{"compound": "the gas-phase dissociative ionization e⁻ + GaF3(C2H4) → GaF2(C2H4)⁺ + F + 2 e⁻", "method": "ωB97M-V//ωB97X-D3(BJ)", "remark": "not checked against measurements", "thermochemical threshold energy at 0 K [eV]": 12.88}